First-principles data

A neutral Si vacancy in WGeSi (I4mm) (27-atom cell, from the pure elements) was studied in PBE, where its formation enthalpy equals 1.65 eV. A neutral V<sub>Ge</sub> center (next to 2 Ge and 2 Si) in Ge5 Si1 (No. 8) (Si-rich environment, 30 atoms per supercell) was studied in PBEsol, where its formation enthalpy equals 2.97 eV. Within r2SCAN, a neutral V<sub>O</sub> center (4-fold site) in O8 Si1 Zr3 (No. 215) (48 atoms per supercell, pure elements as reference) is found to have a formation enthalpy of 6.46 eV. Within LDA, a neutral Al-on-Cd antisite in MgSc4CdAl2 (R-3m) (32-atom cell, from the pure elements) is found to have a formation enthalpy of -0.32 eV. A neutral V<sub>F</sub> center (site 1 of 5) in yttrium lutetium fluoride (YLu<sub>2</sub>F<sub>9</sub>) (No. 164) (36 atoms per supercell, pure elements as reference) was studied in SevenNet-0 (machine-learned potential), where its formation enthalpy equals 5.73 eV. Within PW91, a neutral Bi-on-Sb antisite in In3SbBi2 (P3m1) (24-atom cell, from the pure elements) (remark: doubtful: it includes the strain energy of another functional's geometry) is found to have a formation enthalpy of 0.34 eV. A neutral H<sub>i</sub> center in intermetallic W<sub>3</sub>Ag (No. 221) (W-rich environment, 32 atoms per supercell) was studied in PBEsol, where its formation enthalpy equals -0.13 eV. Within PBEsol, a neutral V<sub>As</sub> center (next to 3 Al and 1 In) in indium gallium aluminum arsenide (InGaAlAs<sub>3</sub>) (No. 156) (24 atoms per supercell, pure elements as reference) is found to have a formation enthalpy of 3.20 eV. A neutral V<sub>Zn</sub> center in magnesium zinc oxide (Mg<sub>2</sub>ZnO<sub>3</sub>) (No. 12) (36 atoms per supercell, pure elements as reference) was studied in PBE, where its formation enthalpy equals 4.81 eV. A neutral Ge<sub>Sn</sub> center in ordered Sn<sub>0.1</sub>Ge<sub>0.7</sub>Si<sub>0.2</sub> (No. 8) (40 atoms per supercell, pure elements as reference) was studied in PBE (remark: doubtful: it includes the strain energy of another functional's geometry), where its formation enthalpy equals -0.55 eV. A neutral P vacancy (V(P)) (site 2 of 3) in Li3AgBe4P4 (#107) (24-atom cell, chemical potentials of the pure elements) was studied in MACE-MPA-0 (machine-learned potential), where its formation enthalpy equals 2.63 eV. Within SevenNet-0 (machine-learned potential), a neutral Bi<sub>Te</sub> center (site 3 of 6) in Bi5 Sb1 Te9 (No. 8) (30 atoms per supercell, pure elements as reference) (remark: doubtful: it includes the strain energy of another functional's geometry) is found to have a formation enthalpy of 0.62 eV. A neutral V<sub>Cu</sub> center (site 4 of 4) in indium copper oxide (InCu<sub>7</sub>O<sub>4</sub>) (No. 12) (24 atoms per supercell, pure elements as reference) was studied in r2SCAN, where its formation enthalpy equals 0.59 eV. A neutral Ge<sub>Zn</sub> center in Cu2 Ge1 Te4 Zn1 (No. 82) (biaxially strained by +0.8% in the (001) plane, supercell of 40 atoms, pure-element chemical potentials) was studied in LDA (remark: doubtful: it includes the strain energy of another functional's geometry), where its formation enthalpy equals 1.52 eV. A neutral V<sub>C</sub> center in C1 Ge7 (No. 215) (C-rich environment, 32 atoms per supercell) was studied in PBE, where its formation enthalpy equals -0.52 eV. A neutral H interstitial in LiHS (Ama2) (48-atom cell, from the pure elements) was studied in PBEsol, where its formation enthalpy equals 1.90 eV. A neutral Al interstitial in InAl2P3 (I-4m2) (30-atom cell, from the pure elements) was studied in PBE (remark: doubtful: it includes the strain energy of another functional's geometry), where its formation enthalpy equals 4.03 eV. Within PBE, a neutral As vacancy in WMoP3As (Cm) (36-atom cell, from the pure elements) is found to have a formation enthalpy of 1.35 eV. A neutral V<sub>Al</sub> center in ordered In<sub>0.5</sub>Al<sub>0.5</sub>As<sub>0.5</sub>Sb<sub>0.5</sub> (No. 160) (28 atoms per supercell, pure elements as reference) was studied in PET-MAD-S 1.6 (machine-learned potential), where its formation enthalpy equals 0.95 eV. Within PBE, a neutral V<sub>As</sub> center (site 2 of 3) in ordered InP<sub>0.4</sub>As<sub>0.6</sub> (No. 8) (30 atoms per supercell, pure elements as reference) is found to have a formation enthalpy of 2.34 eV. A neutral V<sub>Co</sub> center in CoSb<sub>3</sub> skutterudite (Sb-rich environment, 32 atoms per supercell) was studied in PBE, where its formation enthalpy equals 1.45 eV. A neutral W interstitial in vacancy-ordered double perovskite Rb2WCl6 (Fm-3m) (36-atom cell, from the pure elements) was studied in r²SCAN+SOC (remark: doubtful: it includes the strain energy of another functional's geometry), where its formation enthalpy equals 3.72 eV. A neutral V<sub>Pt</sub> center in intermetallic Ir<sub>7</sub>Pt (No. 65) (Ir-rich environment, 32 atoms per supercell) was studied in LDA (remark: doubtful: it includes the strain energy of another functional's geometry), where its formation enthalpy equals 3.28 eV. Within PBEsol, a neutral Li<sub>i</sub> center in TiO<sub>2</sub>-II (Ti-rich environment, 24 atoms per supercell) is found to have a formation enthalpy of -0.98 eV. A neutral Pb<sub>S</sub> center in tantalum lead sulfide (TaPbS<sub>2</sub>) (No. 194) (32 atoms per supercell, pure elements as reference) was studied in PBEsol (remark: doubtful), where its formation enthalpy equals 3.85 eV. Within PET-MAD-S 1.6 (machine-learned potential), a neutral N<sub>i</sub> center in intermetallic Ti<sub>3</sub>TaAl<sub>8</sub> (No. 8) (24 atoms per supercell, pure elements as reference) is found to have a formation enthalpy of -1.06 eV. Within LDA, a neutral F vacancy in α-AlF3 (R-3c) (32-atom cell, Al-rich) (remark: doubtful: it includes the strain energy of another functional's geometry) is found to have a formation enthalpy of 2.22 eV. A neutral V<sub>Ga</sub> center (site 4 of 5) in Al1 As4 Ga5 Sb2 (No. 1) (24 atoms per supercell, pure elements as reference) was studied in PBEsol (remark: doubtful), where its formation enthalpy equals 2.95 eV. A neutral Y<sub>Sc</sub> center (site 3 of 3) in ordered YSc<sub>1.5</sub>In<sub>0.5</sub>N<sub>3</sub> (No. 8) (24 atoms per supercell, pure elements as reference) was studied in PBEsol, where its formation enthalpy equals 0.35 eV. A neutral Cu<sub>i</sub> center in tin carbide (SnC) (No. 160) (C-rich environment, 32 atoms per supercell) was studied in PET-OMat-S (machine-learned potential), where its formation enthalpy equals 2.27 eV. A neutral Mo vacancy in Zr2NbMoN4 (Pmm2) (32-atom cell, from the pure elements) was studied in SevenNet-0 (machine-learned potential), where its formation enthalpy equals 0.23 eV. A neutral V<sub>O</sub> center (next to 2 Si and 1 Zn) in ordered Mg<sub>0.5</sub>Zn<sub>0.5</sub>SiO<sub>3</sub> (No. 146) (40 atoms per supercell, pure elements as reference) was studied in PBEsol, where its formation enthalpy equals 5.53 eV.